Simulation summary

r²SCAN predicts that Ag$_3$Mg$_2$(PO$_4$)$_3$ (C2/c) has a P–O nearest-neighbor distance of 1.53 Å, a Mg–O nearest-neighbor distance of 2.02 Å and an Ag–O nearest-neighbor distance of 2.15 Å.
r²SCAN predicts that CuCrTiS$_4$ (Pnma) has an electron m* (∥ b) of 2.8 m₀, an electron effective mass along [100] of 3.0 m₀ and an electron effective mass along [001] of 3.0 m₀.
r²SCAN+rVV10 predicts that C$_{14}$H$_{14}$CuN$_8$O$_{12}$ (P$\bar{1}$) has a spacing between the uppermost valence band and the next one of like spin of 0.22 eV and an energy separation between the spin-up and spin-down valence-band maxima of 0.14 eV.
r²SCAN predicts that Gd2Zr2O7 (C2/m) has a spacing between the uppermost valence band and the next one of like spin of 0.13 eV.
r²SCAN predicts that SrPdGa$_3$ (I4mm) has a Pd–Ga nearest-neighbor distance of 2.53 Å and a Sr–Ga nearest-neighbor distance of 3.28 Å.
r²SCAN predicts that HfSn (P2$_1$3) has an electronic density of states N(E$_F$) with SO coupling of 0.85 per eV per atom.
HSE06 gives PtSnSe (Pca2$_1$) a theoretical smallest direct band-gap energy E$_g$,dir of 0.90 eV, a theoretical energy gap including spin-orbit interaction of 0.67 eV and a theoretical lowest direct energy gap with spin–orbit effects of 0.91 eV.
r²SCAN gives Ni14GaGe (P4/mmm) a formation energy from the elements of -0.1 eV per atom.
r²SCAN predicts that CaSn$_2$F$_{11}$ (Ibam) has a formation energy from the elements of -2.8 eV per atom.
r²SCAN gives Li$_2$Mg$_3$Si$_2$ (R3m) an E$_g$ (r2SCAN, no SOC) of 0.23 eV.
r²SCAN gives Ag6InBi (P-6m2) an absorption cross section per unit volume of a small sphere in water from 400 to 700 nm of 18 μm²/μm³ and an absorption cross section per unit volume of a small sphere in water from 700 to 1350 nm of 2.7 μm²/μm³.
r²SCAN predicts that FeInZrS$_3$ (Cmcm) has a principal EFG component V$_{zz}$ at the Fe site of 3.30 ×10²¹ V/m², an EFG asymmetry (Fe) of 0.41, a principal EFG component V$_{zz}$ at the In site of -2.26 ×10²¹ V/m², an EFG asymmetry (In) of 0.94, a magnitude of the In quadrupole coupling constant of 42.2 MHz and a highest In NQR frequency of 6.50 MHz.
r²SCAN+rVV10 predicts that C$_3$H$_7$KN$_8$O$_4$ (P$\bar{1}$) has a DOS effective mass m*$_{DOS}$ (holes) of 6.9 m₀, a hole effective density of states (Nv) at 300 K of 4.5e+20 per cm³ and an E(VB) − E(VB−1) of 0.16 eV.
r²SCAN gives AgIr$_2$F$_{11}$ (I4/mcm) a m$_e$* (∥ ab) of 5.2 m₀.
r²SCAN+rVV10 gives Tl$_5$AsSe$_4$Br$_2$ (Amm2) an E above hull of 44 meV per atom, a cohesive energy of the solid of 2.88 eV per atom, a ρ of 6.76 g/cm³ and a DFT+SOC formation energy of -0.436 eV per atom.
r²SCAN predicts that Ca$_2$Zn$_4$InAl$_3$ (P$\bar{4}$m2) has an absorption cross section per unit volume of a small sphere in water from 400 to 700 nm of 12 μm²/μm³ and an absorption cross section per unit volume of a small sphere in water from 700 to 1350 nm of 7.7 μm²/μm³.